{"compound": "PuGe3", "space_group": "Pm-3m", "system": "Si substituting for Ge, 4.17% Si", "method": "PBEsol+SOC", "remark": "not the ground state", "density of states within about 0.4 eV of the Fermi level [states/eV per atom]": 1.232, "net spin moment of the cell [μB]": 31.84, "largest spin moment on one atom [μB]": 4.051, "largest orbital moment on one atom, in size [μB]": 1.929}
{"compound": "tetragonal Rh₄PtGa₅", "space_group": "P4/mmm", "system": "(1 0 1) face, 8.6-Å-thick slab", "method": "r²SCAN", "mean distance to the nearest neighbour [Å]": 2.512, "distance between the film's outermost nuclei [Å]": 7.846, "shortest distance between two atoms [Å]": 2.427}